## FeCrSe4 (C2/m)
r2SCAN+rVV10 results
elastic constant (C44): 23.2 GPa
elastic constant (C55): 13.8 GPa
elastic constant (C66): 13.4 GPa
elastic constant (C15): 0.4 GPa
elastic constant (C25): -8.9 GPa
elastic constant (C35): 6.8 GPa

## SrAuScSe3 (P21/m)
r2SCAN results
electrons per atom (filled shells, Au 5d): 9.7
band centre from the valence band top (filled shells, Au 5d): -4.35 eV
electrons per atom (filled shells, Sc 3d): 1.6
electrons per atom (filled shells, Se 4p): 4.9
band centre from the valence band top (filled shells, Se 4p): -3.08 eV

## TiGeSb (P4/nmm)
r2SCAN results
unscreened plasma energy of free electrons: 4.06 eV
least unscreened plasma energy over polarisations: 2.34 eV
lowest plasmon: 17.79 eV
sunlight absorbed by an opaque piece: 48 %
daylight through a 10 nm film: 15 %
width of hyperbolic range: 0.00 eV

## GaSnS3 (P21)
r2SCAN+rVV10 results
mean Bader basin volume (Ga): 12.9 Å³
mean Bader basin volume (Sn): 17.9 Å³
mean Bader basin volume (S): 28.0 Å³

## Ni4Cu3Si (I4/mmm)
r2SCAN results
states at the Fermi level: 0.39 per eV per atom

## C13H12O6 (P21)
r2SCAN+rVV10 results
electron mass (along b): 10 m_e
electron mass (along a): 18 m_e

## La2Zn4GaSi3 (P-4m2)
r2SCAN results
elastic constant (C11): 130 GPa
elastic constant (C12): 56.6 GPa
elastic constant (C13): 62.9 GPa
elastic constant (C33): 149 GPa
elastic constant (C44): 65.9 GPa
elastic constant (C66): 49.4 GPa

## AuAsO2 (C2)
r2SCAN results
r2SCAN gap without the coupling: 1.84 eV

## Cu2C5NH4SBr (Pc)
r2SCAN results
shear modulus: 10.7 GPa
Young's modulus: 28.3 GPa
Poisson ratio: 0.32
density: 2.90 g/cm³
hydrostatic bulk modulus: 22.2 GPa
universal anisotropy index: 3.6

## GdCrIrO6 (P-31c)
r2SCAN+U results
sizes of spin moments (with spin-orbit coupling, Gd): 6.82 μB
sizes of spin moments (with spin-orbit coupling, Cr): 2.22 μB
sizes of spin moments (with spin-orbit coupling, Ir): 0.95 μB
sizes of spin moments (with spin-orbit coupling, O): 0.18 μB
net spin moment (with spin-orbit coupling): 7.13 μB per formula unit

## α-Co2Si
r2SCAN results
elastic constant (C11): 354 GPa
elastic constant (C12): 142 GPa
elastic constant (C13): 145 GPa
elastic constant (C22): 426 GPa
elastic constant (C23): 193 GPa
elastic constant (C33): 410 GPa

## BaCu2In (P63/mmc)
r2SCAN results
wavelength (dip in reflectance): 420 nm
reflectance (dip in reflectance): 25 %

## WMoTe3Se (P-6m2)
r2SCAN+rVV10 shifted to the HSE06 gap results
calculated onset above band gap: 0.93 eV
onset of direct absorption at 10 per μm: 1.61 eV
direct absorption at 589 nm: 26 per μm
efficiency of an ideal solar cell 0.5 μm thick by direct absorption: 4.3 %

## Zn2Co3O8 (P63mc)
r2SCAN+U results
mean Bader basin volume (Zn): 9.4 Å³
mean Bader basin volume (Co): 6.7 Å³
mean Bader basin volume (O): 11.0 Å³

## Rb4MgH6 (P4/mnc)
r2SCAN shifted to the HSE06 gap results
refractive index at 589 nm (across c): 1.69
refractive index at 589 nm (along c): 1.67

## K3Np2PuSe6 (C2/m)
r2SCAN+rVV10 results
formation energy: -1.8 eV/atom